Computed values

| Formula | System | Functional | Remark | Binding energy to a neighbouring Ru vacancy (positive if they attract) [eV] |
|---|---|---|---|---|
| Ge on Ru's site in amorphous Ru46W28N26 | mean over sites | RPBE on r2SCAN geometries | not checked against measurements; a learned potential made the glass; only 2 sites gave a value; sites were chosen for an easy hop of the host's atom | 0.31 |
| Ga substituted at the Ru position in non-crystalline Ru46W28N26 | unweighted average over sites | RPBE on r2SCAN geometries | not checked against measurements; a learned potential made the glass; only 2 sites gave a value; sites were chosen for an easy hop of the host's atom | 0.32 |